Calculated properties

1. trigonal NiRe2O8 (nickel perrhenate) in P-3, spins parallel: HSE06 total magnetic moment per atom 0.18 Bohr magnetons per atom
2. tetragonal GdBi2O4Cl in P4/mmm, -1% biaxial strain in the (001) plane: AM05+U total magnetic moment per atom 0.88 Bohr magnetons per atom
3. orthorhombic Fe3B (triiron boride) in Pnma, +2% biaxial strain in the (010) plane, other dimensions held: PBEsol total magnetic moment per atom 1.43 Bohr magnetons per atom
4. tetragonal Mn2V3Pt2Ni3 in P4/mmm: PBEsol (remark: doubtful: a reported test of magnetic order or of stability may not show what is said of it) total magnetic moment per atom 0.72 Bohr magnetons per atom
5. BaSrCaRuO6 in F-43m: PBEsol+SOC (remark: not the ground state) total magnetic moment per atom 0.19 Bohr magnetons per atom
6. cubic MgV2O4 in Fd-3m, on the lattice of MgCo2O4: PBEsol total magnetic moment per atom 0.44 Bohr magnetons per atom
7. monoclinic CuMoO4 (copper(II) molybdate) in C2/c: vdW-DF total magnetic moment per atom 0.15 Bohr magnetons per atom
8. trigonal Fe6CN2 in P-31m, at 10 GPa: rSCAN total magnetic moment per atom 1.21 Bohr magnetons per atom
9. triclinic Pt7Ni4 in P-1, +1% biaxial strain in the (010) plane: r2SCAN total magnetic moment per atom 0.55 Bohr magnetons per atom
10. tetragonal ErPdAs2 in P4/nmm: HSE06 (remark: not the ground state) total magnetic moment per atom 0.60 Bohr magnetons per atom
11. tetragonal Ca3Cr2O7 in I4/mmm: TASK (remark: not the ground state) total magnetic moment per atom 0.33 Bohr magnetons per atom
12. tetragonal NiZrGeAs in P4/nmm, at 4 GPa: TASK (remark: doubtful: the run may have ended in a false, metastable or unconverged electronic or spin state) total magnetic moment per atom 0.07 Bohr magnetons per atom
13. Na2MnSnSe4 in I-4: vdW-DF-cx total magnetic moment per atom 0.00 Bohr magnetons per atom
14. monoclinic Ba2IrInO6 in C2/m: HSE06 total magnetic moment per atom 0.20 Bohr magnetons per atom
15. Mn2Co3Ga in Cmmm: PBEsol total magnetic moment per atom 1.34 Bohr magnetons per atom
16. tetragonal MnFe4Al3 in P4/mmm: r2SCAN (remark: doubtful: it relaxed to a cell whose proportions differ from the given one's by over 8%) total magnetic moment per atom 1.50 Bohr magnetons per atom
17. rhombohedral BaMoH6 in R-3m: r2SCAN (remark: doubtful: it relaxed to a cell whose proportions differ from the given one's by over 8%) total magnetic moment per atom 0.32 Bohr magnetons per atom
18. cubic CrAu3 in Pm-3m, +1% biaxial strain in the (001) plane: HSE06 total magnetic moment per atom 1.19 Bohr magnetons per atom
19. AgCr4MnSe8 in F-43m, -2.4% biaxial strain in the (001) plane, other dimensions held: HSE06 total magnetic moment per atom 1.14 Bohr magnetons per atom
20. L12 CrPd3 in Pm-3m: HSE06 total magnetic moment per atom 0.16 Bohr magnetons per atom
21. RuCuC5N6O in I4mm: DD-RSH-CAM total magnetic moment per atom 0.07 Bohr magnetons per atom
22. tetragonal TiMoPt4Ag2 in P-4m2: PBEsol total magnetic moment per atom 0.42 Bohr magnetons per atom
23. cubic BaSrLaRuO6 in F-43m: OFR2 (remark: not the ground state) total magnetic moment per atom 0.30 Bohr magnetons per atom
24. orthorhombic FeRh6Pd in Pmm2: r2SCAN (remark: not the ground state) total magnetic moment per atom 0.65 Bohr magnetons per atom